DFT results

With rev-vdW-DF2 on r2SCAN+rVV10 geometries, we obtain for the reaction Si-O + H2O → Si-OH + H-O of one molecule with one Si-O bond in densified amorphous SiO2 (at one 1.62 Å bond picked as typical, with the attacked Si bonded to 4 O, and the leaving O to 2 Si at an angle of 137° to the bond) (remark: barely checked against measurements; the glass is a bond-switching model; probably about 0.2 eV too low, to judge by coupled cluster on molecules; the attacked bond doesn't fully break) an E(TS) − E(free molecule) − E(empty glass) of 1.64 eV.
With optB88-vdW//r2SCAN+rVV10, we obtain for the reaction MoCl5 → MoCl4* + Cl* at a full inhibitor layer of acetic acid (bound by AcOH + OH* → C2H3O2* + H2O; 6.7 per nm²), less one molecule per cell, on amorphous HfO<sub>2</sub> film surface with an areal OH density of 6.7/nm² (slab cell with a surface area of 1.19 nm²) (remark: not checked against measurements; a higher saddle may lie on the way; an unconfirmed saddle; one patch of a glass that a learned potential made) an E<sub>TS</sub> − E(separated reactants) of 2.12 eV, an activation barrier from the adsorbed state of 3.61 eV and an increase in TS energy caused by the inhibitor, relative to the uninhibited surface, each at its best site of 4.49 eV.
Calculations on the reaction HfCp(NMe2)3 → Hf(C5H5)(NMe2)2* + NMe2* (HfCp(NMe2)3 = (cyclopentadienyl)tris(dimethylamido)hafnium) at a full inhibitor layer of pyridine (bound by pyridine → pyridine*; 2.5 per nm²) on bare Ru(0001) surface (slab cell with a surface area of 1.57 nm²) with optB88-vdW//r2SCAN+rVV10 (remark: not checked against measurements; the inhibitors move aside, over an unknown barrier) yield an E<sub>TS</sub> − E(separated reactants) of 0.55 eV, an activation barrier from the adsorbed state of 1.63 eV, an increase in TS energy caused by the inhibitor, relative to the uninhibited surface, each at its best site of 2.26 eV and a final-state energy with products adsorbed, relative to reactants at infinite separation of -0.29 eV.
With PBE0-D3(BJ) on r2SCAN+rVV10 geometries, we obtain for the reaction Si-N + H2S → Si-SH + H-N of one molecule with one Si-N bond in amorphous Si3N4 (mean over 3 typical bonds) (remark: barely checked against measurements; a learned potential made the glass; probably about 0.2 eV too low, to judge by coupled cluster on molecules; many such bonds gave no path; at some sites the attacked bond doesn't fully break; at some sites the search may have missed a lower form; at some sites a higher saddle may lie on the way) an E(TS) − E(free molecule) − E(empty glass) of 4.16 eV.
Calculations on the reaction Mo(PhEt)2 → C16H19Mo* + H* (by C-H scission; Mo(PhEt)2 = bis(ethylbenzene)molybdenum) at a full inhibitor layer of ethanol (bound by EtOH → C2H5O* + ½ H2; 6.7 per nm²) on bare W(110) (1.48 nm² cell) with r2SCAN+rVV10 (remark: not checked against measurements; an unconfirmed saddle) yield an E<sub>TS</sub> − E(separated reactants) of 1.73 eV, an activation barrier from the adsorbed state of 2.46 eV and an increase in TS energy caused by the inhibitor, relative to the uninhibited surface, each at its best site of 5.64 eV.
Calculations on the reaction Si(nPr)Cl3 → SiC3H7Cl2* + Cl* (Si(nPr)Cl3 = trichloro(propyl)silane) on amorphous Al<sub>2</sub>O<sub>3</sub> film surface with an areal OH density of 7.2/nm² (slab cell with a surface area of 1.11 nm²) with ωB97M-V//r2SCAN+rVV10 (remark: r2SCAN+rVV10 missed its lab check on barriers; one patch of a glass that a learned potential made; the slab has a lower form) yield an E<sub>TS</sub> − E(separated reactants) of -0.45 eV.